Calculations on Sc2Te3 (scandium telluride) [P-31c, #163] with r2SCAN+rVV10 yield an electron density of states mass of 2.9 m_e, an effective density of conduction states at 300 K of 1.3e+20 per cm³, a distance to the next conduction band of 0.00 eV, a hole mass of 0.28 m_e, a hole density of states mass of 0.49 m_e and an effective density of valence states at 300 K of 8.5e+18 per cm³.

Calculations on the La-Mg-Sn compound La6Mg5Sn [Cmmm, #65] with DFT-r2SCAN yield an interband ε2 (0.5 eV) of 36, an interband ε2 (0.75 eV) of 28, an interband ε2 (1 eV) of 34, an interband ε2 (1.25 eV) of 36, an interband ε2 (1.5 eV) of 28 and an interband ε2 (2 eV) of 19.

With r2SCAN+rVV10, we obtain for InSb3 (indium antimonide) [P4/nmm, #129] an absorption of a small sphere in water (400 to 700 nm) of 8.5 μm²/μm³ and an absorption of a small sphere in water (700 to 1350 nm) of 3.0 μm²/μm³.

Calculations on the Mg-Au-Sn compound Mg6AuSn [P4/mmm, #123] with DFT-r2SCAN yield an absorption of a small sphere in water (400 to 700 nm) of 11 μm²/μm³ and an absorption of a small sphere in water (700 to 1350 nm) of 3.2 μm²/μm³.

Calculations on CdAl2Cl8 (cadmium aluminum chloride) [Pc, #7] with r2SCAN+rVV10 yield an electrons per atom (filled shells, Cd 4d) of 10, a band centre from the valence band top (filled shells, Cd 4d) of -6.85 eV, an electrons per atom (filled shells, Al 3p) of 1.5, an electrons per atom (filled shells, Cl 3p) of 5.5 and a band centre from the valence band top (filled shells, Cl 3p) of -1.60 eV.

Calculations on La5P4O [I4, #79] with r2SCAN+rVV10 yield a mean Bader basin volume (La) of 22.5 Å³, a mean Bader basin volume (P) of 31.7 Å³ and a mean Bader basin volume (O) of 18.6 Å³.

With r2SCAN+U, we obtain for MnSiO3 [P21/c] a hole mass (along b) of 17 m_e, a hole mass (at 3° from c) of 24 m_e and a hole mass (at 3° from the normal to the bc plane) of 34 m_e.

With r2SCAN+rVV10, we obtain for ordered Ba0.5Sr0.5Br2 [R-3m, #166] a mean Bader basin volume (Ba) of 27.2 Å³, a mean Bader basin volume (Sr) of 20.0 Å³ and a mean Bader basin volume (Br) of 39.3 Å³.

Calculations on EuThSi2O7 [C2] with r2SCAN shifted to the HSE06 gap yield a refractive index at long wavelengths of 1.76, an electronic permittivity of 3.11, a refractive index at 589 nm of 1.81, a birefringence at long wavelengths of 0.077, a birefringence at 589 nm of 0.100 and an onset of direct absorption at 1 per μm of 3.09 eV.

With DFT-r2SCAN, we obtain for the Sc-Mg compound Sc3Mg [P6_3/mmc, #194] a plasma frequency of 2.64 eV, a rms Fermi velocity of 2.30 ×10⁵ m/s, a resistivity times mean free path of 17.4 ×10⁻¹⁶ Ω m², a lowest plasma frequency of 2.30 eV, a highest plasma frequency of 3.23 eV and a resistivity times mean free path along best axis of 12.1 ×10⁻¹⁶ Ω m².

With r2SCAN+rVV10, we obtain for C12H18ClIrO [P-1, #2] an electron mass (at 23° from [11−1]) of 5.2 m_e, an electron mass (at 20° from [1−1−1]) of 11 m_e and an electron mass (at 15° from [1−11]) of 21 m_e.

Calculations on TlSb(SO4)2 [P-3, #147] with DFT-r2SCAN yield a computed band gap of 4.42 eV.